compound, symmetry, case, measured, functional, result
ScMg4Na, "F-43m, cubic", -1.2% uniaxial strain along [111], -, DFT-PBEsol, unit cell dimension a 8.376 angstrom; density 1.867 g/cm3; average nearest-neighbor distance ⟨dNN⟩ 3.102 angstrom; shortest Sc–X distance (X in the first shell) 3.448 angstrom; largest Sc–ligand distance in the first coordination shell 3.638 angstrom; average Poisson strain 0.197 %
Nd3Co3GaAl8, Pm-3m, -, -, DFT-PBE, unit cell dimension a 6.453 angstrom
19H-silicon carbide, -, -, "a = 3.08, c = 47.85 Å (19H); SiC (phase not stated): density 3.2 g/cm³ (filament)", DFT (r2SCAN), unit cell dimension a 3.077 angstrom; lattice constant c 47.87 angstrom; density 3.223 g/cm3; average nearest-neighbor distance ⟨dNN⟩ 1.884 angstrom; min. NN distance for Si 1.883 angstrom
ordered HfBr1.5Cl1.5, "Cm, monoclinic", -1% biaxial strain in the (001) plane, -, PBE+D3(BJ), unit cell dimension a 5.976 angstrom; lattice constant b 10.81 angstrom; lattice constant c 6.398 angstrom; density 5.649 g/cm3; average nearest-neighbor distance ⟨dNN⟩ 2.534 angstrom; shortest Cl–X distance (X in the first shell) 2.460 angstrom